[PET-OMAD-S+D3(BJ) (machine-learned potential)] SnInAsSe [P3m1, #156]: c44 = 11.18 GPa, Poisson's ratio ν_H in the Hill approximation = 0.328
[PBEsol] AgInSn [P4₂/mmc, #131]: B_0 = 64 GPa